First-principles data

wurtzite aluminium nitride in P6_3mc, #186, uniaxially strained by -1% along [11-20]; GW (G₀W₀@PBE); theoretical smallest direct gap: 5.578 eV [measured: unstrained AlN (wurtzite, P63mc): band gap = 6.2 eV (298 K)]
hexagonal ordered W0.5Mo0.5Te2 in P-6m2, #187; rev-vdW-DF2 (remark: doubtful); hole conductivity effective mass (directional harmonic mean): 1.446 m0
monoclinic HgZn5S6 in Pm, #6; HSE06@PBE; theoretical smallest direct gap: 2.419 eV
HgZn4S3Se2 in Cm, -2% biaxial strain in the (0001) plane; PBEsol; lattice constant a: 6.646 Å; b-axis length: 3.837 Å; unit-cell edge length c: 16.64 Å; density: 5.655 g/cm^3; mean nearest-neighbour distance: 2.356 Å; min. Zn–1NN distance: 2.304 Å